Calculated properties

| formula | space group | case | method | remark | result |
|---|---|---|---|---|---|
| free-standing wz-GaN(11-20) (bulk space group P6_3mc, thickness of 10 cation layers) | - | after adsorption of 1 H2O per 29 Å² on each of the two surfaces | r2SCAN+rVV10 | not checked against measurements | E − E(bulk P63mc wurtzite + free H2O) at 0 K 169.8 meV per cation |
| *CH3C(C)C(C)CHCHCC → *CH2C(C)C(C)CHCHCC + *H over Ru(0001) | - | - | optB88-vdW//rev-vdW-DF2 | not checked against measurements | ΔE_rxn (species adsorbed separately) 0.00 eV |
| monoclinic HfO2 | P21/c, #14 | (H_i + N_O) complex, charge -1, spin 1/2, on the O site with 3 Hf at a mean 2.08 Å, about C1 symmetry, nucleus: Hf with 7 O at 2.08 to 2.25 Å, 3.26 Å from the atom with the most spin | DD-PBE0 on HSE06 geometries | hardly checked against measurements for such a metal; this charge is never the stable one; the orbital term is left out, and may be large; the isotropic part lacks core polarization | isotropic hyperfine coupling constant of ¹⁷⁷Hf -20.3 MHz; b(¹⁷⁷Hf) in A∥ = a + 2b 5.86 MHz |
| amorphous indium-gallium oxide (2:1 In:Ga) | - | O atom (bonded to 3 In; 3.63 Å from the defect) at interstitial H (charge +1; as a hydroxyl; nearest metals Ga at 2.5 Å, Ga at 2.6 Å, In at 2.7 Å, In at 2.8 Å and In at 2.9 Å) | LAK on r2SCAN geometries | such values missed their lab check; a learned potential made the glass | oxygen-17 quadrupolar coupling C_Q 3.99 MHz |
| Mo(110), with half a layer of O in threefold hollows (2×1) | - | recoil ejection of Mo from the surface, kick along the outward normal to the Mo atom, which has 10 Mo-Mo and 1 Mo-O bonds to the surface and lies 1.20 Å below the highest atom, 1.12 nm² cell at 0 K | RPBE on r2SCAN geometries | the same calculation in r2SCAN missed its lab check on differences between elements' cohesive energies | energy to remove a neutral Mo atom to infinity without relaxation 7.25 eV |
| near-interface O vacancy in HfO2/Si(001) | - | interface 1: HfO2/top Si(001) face, depth into amorphous HfO2: 6.5 Å, site coordination: 3 Hf | TASK | one site in one model; a lower structure may be missing; the same calculation in HSE06 missed its lab check | effective electron correlation energy, U_eff, of the defect in charge state +1 0.57 eV |
| bixbyite In2O3 | Ia-3 | Al migration by the interstitial mechanism, path: the lowest for long-range travel, charge +3 | PBEsol | not checked against measurements | minimum eigenvalue of ΔPij = Pij(saddle) − ⟨Pij(ground state)⟩, averaged over orientations, P being the elastic dipole tensor (positive for expansion) -11.7 eV; second-largest eigenvalue of the migration dipole tensor P_sad − ⟨Pgs⟩, ground state averaged over its orientations, positive sign for dilation 0.1 eV; highest principal value of the activation elastic dipole tensor (saddle point minus orientation-averaged ground state, positive for expansion) 1.1 eV |
| (100)-oriented NiO with a clean surface | - | etch step *Ni + *OH + HBr(g) → *Ni-Br + H2O(g) (HBr turning OH into H2O; once the site has reacted with 1 HBr), 1.38 nm² supercell | r2SCAN+rVV10 | not checked against measurements; no Hubbard U | adsorption energy before reaction (negative if bound) -0.72 eV; energy of the separated products relative to the separated reactants -0.22 eV; reaction energy before product desorption, relative to the separated reactants -0.13 eV |
| (01-12) facet of InF3 | - | reaction In* + 3 F* + 3 HNMe2(g) → In vacancy + In(NMe2)3(g) + 3 HF(g) at a top In atom (originally bonded to 6 F), 1.17 nm² supercell | RPBE//r2SCAN+rVV10 | r2SCAN+rVV10 missed its lab check on which materials etch | overall reaction energy per removed atom 5.46 eV |
| amorphous SiO2 with 4.1 OH per 100 Å² of surface | - | reaction O-H* + MoO2Cl2 → O-MoO2Cl* + HCl at a full inhibitor layer of hexamethyldisilazane (bound by SiMe3(NHSiMe3) + H* → SiC3H9* + SiC3H11N; 2.8 per nm²), 10 Pa gas pressure, 1.45 nm² cell | transition-state theory on rev-vdW-DF2//r2SCAN+rVV10 | not checked against measurements; one patch of a glass that a learned potential made; the slab has a lower form; with estimated vibrations | base-10 logarithm of the per-site net rate in s⁻¹ at 250 °C, assuming no competing reactions -10.5; base-10 logarithm of the per-site net rate in s⁻¹ at 400 °C, assuming no competing reactions -8.4; base-10 logarithm of the per-site net rate in s⁻¹ at 550 °C, assuming no competing reactions -7.1 |
| gas-phase reaction CH3C(O)OH + Si(CH3)(OSiH3)3 → CH4 + Si(OSiH3)3(OC(O)(CH3)) | - | second reactant: a molecular model of a methyl; surface modeled: a low-k organosilicate | PBE0-D3(BJ)//ωB97X-D3(BJ) | not checked against measurements | enthalpy of reaction at 298 K -98.2 kJ/mol |
| O_Se point defect in suspended monolayer 1T-SnSe2 | - | - | rev-vdW-DF2 | such values missed their lab check | ε(0/+2) − Ev -0.53 eV; Ec − ε(0/+2) 1.24 eV; charge-state transition energy E(+2/0) on the absolute vacuum scale -6.70 eV |
| Al2O3 | - | knocked-on aluminum atom, corundum structure, PKA coordinated by 6 O, 190-atom supercell, T = 0 K, recoil direction about 3° from [10-10] and 37° from the direction to a bonded neighbor, impact parameter 0.6 Å with the Al atom 2.7 Å ahead, single trajectory at a PKA energy of 88.7 eV | HSE06 on r2SCAN geometries | not checked against measurements | total formation energy of the relaxed residual defects 7.54 eV |
| dissociation of adsorbed CNH into adsorbed NH and C on Si/Ti-terminated C54 TiSi2(131) (a < b < c setting) | - | - | harmonic transition-state theory on rev-vdW-DF2 | this method missed its lab check on barriers; the surface itself rearranges | lg(k_rev/s⁻¹) at 300 °C, site-normalised, unit coverages -3.8 |
| S in place of one Ir atom 0.7 Å below the stepped Ir(211) surface | - | S relaxes off the site | BEEF-vdW on rescaled rev-vdW-DF2 geometries | the same calculation in rev-vdW-DF2 missed its lab check on pure metals; metastable, as the impurity lies lower away from the site | substitution energy of S for Ir (S referenced to gas-phase H2S minus H2, Ir to solid Ir) -0.22 eV; energy of the impurity at this site relative to the same kind of site 4.6 Å deep (negative means more stable here) -2.79 eV |
| the gas-phase dissociative ionization e⁻ + C5Me5 → C9H12 (SMILES CC1=C(C)C(C)=C(C)[C]1) + CH3⁺ + 2 e⁻ | - | parent molecule: pentamethylcyclopentadienyl radical | CCSD(T)//ωB97X-D3(BJ) | not checked against measurements | thermodynamic threshold energy at 0 K 14.27 eV |
| 4H-SiC | P63mc, #186 | (C_i + C_i) complex, 4H polytype, charge 0, Cs symmetry, local vibrational mode: the highest of 7, shared by the defect's C and C | RPBE at r2SCAN's lattice | - | harmonic wavenumber ν̃ 1577 cm-1 |
| wurtzite AlN | P63mc, #186 | Ca_Al defect, direction-averaged, defect charge -1, carrier-phonon scattering not included | HSE06 (partly with r2SCAN force constants) + T-matrix and Boltzmann transport | the same calculation in r2SCAN missed its lab check on dopants that give free carriers; the defect's scattering is probably a little low | defect density required to reduce the lattice thermal conductivity by 10% at 300 K 4.6e+18 cm⁻³; defect density required to reduce the lattice thermal conductivity by 50% at 300 K 8.5e+19 cm⁻³ |
| loss of H⁺ from the neutral complex [HfF(OH)3(H2O)3] to give [HfF(OH)4(H2O)2]⁻ in water | - | - | r2SCAN-D4/SMD//B3LYP-D4 with 12 explicit outer waters | the same calculation in ωB97M-V/SMD missed its lab check; the method's mean absolute error on like measurements is 2.6 log units | acid dissociation exponent at 25 °C 7.7 |
| gas-phase EI fragmentation Si2H4 + e⁻ → [SiH2]⁺ + SiH2 + 2e⁻ | - | parent molecule: disilene | PBE0-D3(BJ)//ωB97X-D3(BJ) | not checked against measurements | thermodynamic threshold energy at 0 K 11.75 eV |
| gaseous MoCl2I⁻ | - | quintet, anion of: dichloroiodomolybdenum | ωB97X-D3(BJ) | - | distance from central Mo to ligand Cl 2.392 Å; r(Mo-I) 2.660 Å; Cl–Mo–Cl valence angle 147 °; Cl-Mo-I bond angle (min.) 106 °; ∠(Cl–Mo–I)_max 107 ° |
| clean Si(001)-2×1 | - | band of the Ge-P stretch of PH2 bonded to Ge (one mode per cell) at the reacting site after the step PH3(g) → PH2* + H* (at the two atoms of one dimer (bare Ge and bare Ge)), 2.4 nm² cell | PBEsol | not checked against measurements; the product may have lower forms | integrated IR absorption intensity per cell, polarised along the surface normal 0.9 km/mol |
| a-InGaZnO (In:Ga:Zn = 3:1:2) | - | O atom (bonded to 3 In and 1 Ga; 3.29 Å from the defect) at an O vacancy holding two H (charge 0; as two H on metals; the missing O was bonded to 2 In, 1 Ga and 1 Zn; nearest metals In at 2.1 Å, In at 2.1 Å, Ga at 2.3 Å, Zn at 2.8 Å and Ga at 3.3 Å) | r²SCAN | such values missed their lab check; a learned potential made the glass; includes a lasting rearrangement of the glass | oxygen-17 quadrupolar coupling C_Q -3.77 MHz; quadrupole asymmetry parameter η 0.89 |
| the aqueous cleavage of the Si-H bond of Si(GeH3)3-H (a cluster model of SiGe) by F⁻ | - | 3 further explicit waters, etchant at 1 mol/L, associative path | LC-ωPBE-D3(BJ)/SMD//B3LYP-D4 | this method missed its lab check | ΔG‡ at 25 °C (maximum rise in G from the reactants or any prior minimum) 134.0 kJ/mol; log10 of the Eyring rate constant per bond (s⁻¹) at 25 °C and 1 M etchant -10.7 |
| Hf single atom on defective free-standing 1H-MoSe2 monolayer with one missing Mo atom | - | at its adsorption site | r2SCAN+rVV10 | - | Hf Bader charge 1.73 e; Hf magnetic moment (Hirshfeld) 0.10 μ_B; N↑ − N↓ 2 μ_B; shortest Hf-Se distance 2.41 Å |
| a-InGaZnO4 cooled at a rate of 270 × 10¹² K/s | - | Ga atom (with a share of the trapped electrons; neighbours O at 1.87, 1.93 and 2.06 Å; nearest metal In at 2.85 Å; 1.55 Å from the defect) at an O vacancy (charge 0; the missing O was bonded to 2 In, 1 Ga and 1 Zn; nearest metals Ga at 1.5 Å, Zn at 2.2 Å, In at 2.3 Å, In at 2.8 Å and Ga at 3.3 Å) | r²SCAN | such values missed their lab check; a learned potential made the glass | C_Q(⁷¹Ga) 23.3 MHz; quadrupole asymmetry parameter η 0.09 |
| Ru(0001) surface covered by disordered RuO2 with 3.8 OH/nm² (Ru native-oxide model) | - | reaction MoCl5 → MoCl4* + Cl* at a full inhibitor layer of (dimethylamino)trimethylsilane (bound by SiMe3(NMe2) + H* → SiC3H9* + C2H7N; 2.5 per nm²), less one molecule per cell,, 10 Pa gas pressure, 1.57 nm² cell | transition-state theory on optB88-vdW//r2SCAN+rVV10 | not checked against measurements; its electronic state is in doubt; one patch of a glass that a learned potential made; with estimated vibrations | Arrhenius activation energy of the reaction from the adsorbed state at 400 °C 0.29 eV; log10 k_fwd (k_fwd in s⁻¹, adsorbed reactant) at 400 °C 11.1; log10 of the back-reaction rate constant in s⁻¹ at 400 °C 12.7; log10 of the forward rate per site in s⁻¹ at 400 °C, ignoring the reverse reaction 4.1 |
| two-atom system of uncharged Y and Zr in free space | - | energetically lowest electronic state obtained | scalar-relativistic r2SCAN | - | E(HOMO) at a distance of 0.3 Å -4.25 eV; E(HOMO) at a distance of 0.35 Å -1.02 eV; E(HOMO) at a distance of 0.4 Å -2.86 eV; E(HOMO) at a distance of 0.45 Å -5.07 eV; E(HOMO) at a distance of 0.5 Å -5.49 eV; E(HOMO) at a distance of 0.6 Å -4.92 eV |
| the reaction Ta(N(CH3)2)5* → Ta(N(CH3)2)4* + N(CH3)2* on Si-terminated TaSi2(10-12) | - | - | rev-vdW-DF2 | this method missed its lab check | intrinsic activation energy of the surface step, from the adsorbed reactant 0.46 eV; TS energy vs. gas-phase reactant -0.52 eV |
| oxidative addition IrH(PF3)3(g) + H2(g) → IrH3(PF3)3(g) | - | - | PBE0-D3(BJ)//ωB97X-D3(BJ) | the same calculation in ωB97M-V missed its lab check on transition metals' reaction enthalpies | enthalpy of reaction at 298 K -124.1 kJ/mol |
| a-InGaZnO (In:Ga:Zn = 1:1:2) | - | O atom (bonded to 1 In, 1 Ga and 2 Zn; 2.49 Å from the defect) at interstitial H (charge -1; as a hydroxyl; nearest metals Zn at 2.3 Å, Zn at 2.4 Å, In at 2.5 Å, Ga at 2.6 Å and Ga at 2.8 Å) | LAK on r2SCAN geometries | such values missed their lab check; a learned potential made the glass; it may ionize in a larger cell; metals trap two of the electrons, and in HSE06 such forms are almost never as stable as charge +1 | oxygen-17 quadrupolar coupling C_Q 2.62 MHz |
| aqueous-phase reaction of H2F3⁻ with Si(SiH3)F2-SiH3 (Si cluster model) that breaks the Si-Si bond | - | extra explicit waters: 3, etchant: 1 M, mechanism: associative | DLPNO-CCSD(T)/CBS//B3LYP-D4 plus ωB97M-V/SMD solvation | this method missed its lab check; the change with temperature is unreliable; rough, as its top isn't a saddle | log10 of the Eyring rate constant per bond (s⁻¹) at 80 °C and 1 M etchant 0.5 |